Simulation summary

O at the Σ7 (21-30) symmetric tilt boundary about [0001] in hcp Ru, interstitially segregated, 3.28 solute atoms per square nanometre; r²SCAN + Landauer transport (remark: this method missed its lab check on pure metals' clean boundaries); ΔRA relative to the clean boundary 0.163 fΩ m²; specific resistance 0.740 fΩ m²; mean electron reflectivity 52.0 %; specific Landauer conductance (per unit area) 0.7030 ×10¹⁵ S/m²
TaNiP (No. 62), r2SCAN-relaxed structure, b < a < c; HSE06; areal ballistic conductance for transport normal to the (001) plane 0.164 ×10¹⁵ S/m²; areal ballistic conductance for transport normal to the (100) plane 0.154 ×10¹⁵ S/m²; areal ballistic conductance for transport normal to the (010) plane 0.160 ×10¹⁵ S/m²; areal ballistic conductance for transport normal to the (110) plane 0.162 ×10¹⁵ S/m²; areal ballistic conductance for transport normal to the (101) plane 0.164 ×10¹⁵ S/m²; areal ballistic conductance for transport normal to the (011) plane 0.160 ×10¹⁵ S/m²